Computed values

According to PBEsol, LiAsF6 [R-3] has a calculated widest band gap in the vicinity of the Fermi level of 5.300 eV and a calculated energy of the lowest unoccupied state relative to the highest occupied state of 5.300 eV. At the HSE06@PBE level, GaAl3As4 [Cm] shows a calculated energy band gap of 1.84 eV. As measured, Ga0.25Al0.75As (alloy, F-43m) has a band gap of 2.0 eV (300 K, indirect, Schottky barrier photoresponse). At the MACE-MPA-0 (machine-learned potential) level, NiPt₃Si₄ [Pm] shows an incompressibility of 179 GPa. According to PBEsol0, MgO₂Zn [R3m] (under +3% of biaxial strain in the (0001) plane ({111} on the underlying cubic axes)) has a calculated widest band gap in the vicinity of the Fermi level of 3.786 eV and a calculated energy of the lowest unoccupied state relative to the highest occupied state of 3.786 eV. Experiment gives Mg0.5Zn0.5O (alloy) a band gap of 4.5 eV (film, metastable solid solution). According to PBEsol, the (010) surface of InN₃ScY [Imm2] (7.0 Å film) has a surface energy of 1.06 J m-2. According to r2SCAN+rVV10, the (110) surface of diaspore (HAlO2) [Pnma] (6.9 Å film) has an E_vac − E_VBM of 6.24 eV. At the PBE level, the (100) surface of AlAs₃In₂ [I4̄m2] (6.4 Å film) shows an E_vac − E_VBM of 4.98 eV. At the MACE-MPA-0 (machine-learned potential) level, CrFeRh₂ [Pmmm] (remark: without LO-TO splitting) shows a highest optical phonon frequency at Γ of 208 cm-1. At the revPBE level, LiScSeTe [R3m] shows an atomic volume of 31.1 Å³/atom. At the PBEsol level, the (112̄0) surface of CuFe [R3̄m] (7.4 Å film) shows a calculated energy band gap of 0.00 eV. According to PBE, neutral antisite Hf on the Si sublattice (site 2 of 2) in HfO₈Si₂Ti [I4̄m2] (36-atom cell) has a calculated widest band gap in the vicinity of the Fermi level of 2.397 eV and a calculated energy of the lowest unoccupied state relative to the highest occupied state of 2.397 eV. At the LDA level, C₈TaTi₆W [P2/m] (remark: doubtful: it includes the strain energy of another functional's geometry) shows an energy relative to the composition-weighted average of WTi₃C₄ and TaTi₃C₄ in their R3̄m forms of 0.104 meV/atom. According to PBEsol, the (010) surface of GePdPtSi [P2₁/m] (3.6 Å film) has a surface energy of 1.20 J m-2. At the PET-MAD-S 1.6 (machine-learned potential) level, Ge₆Ti₂W [C222] (remark: without LO-TO splitting) shows a highest optical phonon frequency at Γ of 282 cm-1. According to PW91, the (100) surface of theta-aluminum(III) oxide [C2/m] (11.6 Å film) has a surface energy of 0.85 J m-2. Measurements on Al2O3 (phase not stated) find a mean surface energy of 0.905 J/m² (polycrystal). At the vdW-DF-cx level, TaNb [Pm-3m] shows a calculated energy band gap of 0.00 eV. According to PBE, Al₂GaInN₆Y₂ [P1] has a total (electronic + ionic) dielectric constant of 13.0. At the MACE-MPA-0 (machine-learned potential) level, neutral antisite Al on the Sb sublattice in Al₂PSb [P4̄m2] (32-atom cell, from the pure elements) shows a defect formation energy of 1.44 eV. At the r2SCAN0 level, a neutral Zr-site vacancy (site 1 of 2) in GeO₈Zr₃ [Cmmm] (24-atom cell) shows a calculated widest band gap in the vicinity of the Fermi level of 2.676 eV, a calculated energy of the lowest unoccupied state relative to the highest occupied state of 2.556 eV, a net spin magnetisation per cell of 4 Bohr magnetons and a highest spin moment of any atom of 0.966 Bohr magnetons. At the LDA level, the (100) surface of tetragonal zirconium(IV) oxide (7.2 Å film) shows an E_vac − E_VBM of 6.18 eV. According to PBEsol, TiTaNbC3 [I4mm] has an electronic density of states near the Fermi level (within about 0.4 eV) of 0.322 states/eV per atom. At the PET-OMat-S (machine-learned potential) level, the (11-20) surface of Ga2NP [R3m] (7.1 Å film) shows a surface energy of 0.47 J m-2. According to PBE, the (100) surface of AgAs₂CoSr [P4/nmm] (6.5 Å film) has a calculated energy band gap of 0.00 eV. According to GFN1-xTB (tight binding), C₆Ge₅Sn [Cm] has a m_h* (harmonic average over directions) of 0.481 mₑ.